Simulation summary

r²SCAN with semicore states predicts that an O atom (bonded to 4 Zn at 1.92 to 2.12 Å) (the higher in coupling of 2 such) in a-In-Zn-O (cation ratio In:Zn = 1:5) (quenched sample no. 1, free of defects) (remark: such values missed their lab check; a learned potential made the glass) has a quadrupole coupling C_Q of ¹⁷O of 3.03 MHz. r2SCAN meta-GGA gives an O atom (bonded to 1 In, 1 Ga and 2 Zn; 3.61 Å from the defect) at interstitial H (charge -1; as H on metal; nearest metals Zn at 1.6 Å, Zn at 1.7 Å, Zn at 2.9 Å, Ga at 3.2 Å and In at 3.5 Å) in amorphous mixed oxide of indium, gallium and zinc in the atomic proportions 1:1:4 (remark: such values missed their lab check; a learned potential made the glass; usually not the lowest form at this charge; includes a lasting rearrangement of the glass) a quadrupole coupling C_Q of ¹⁷O of 2.36 MHz and a field-gradient asymmetry η of 0.82.